First-principles data

Formula; Case; Theory; Remark; Grafting energy per additional molecule between grafting densities of 3.22 and 4.02 nm⁻² (negative = favourable) [eV]; Grafting energy per additional molecule between grafting densities of 4.02 and 4.60 nm⁻² (negative = favourable) [eV]
clean rhodium (111) surface; ordered monolayer of the phosphonic acid C2H7O3P (R-PO(OH)2 → RPO3H* + ½ H2, R = ethyl); BEEF-vdW on rev-vdW-DF2 geometries; "not checked against measurements; a small difference, which magnifies errors"; -1.0; 0.4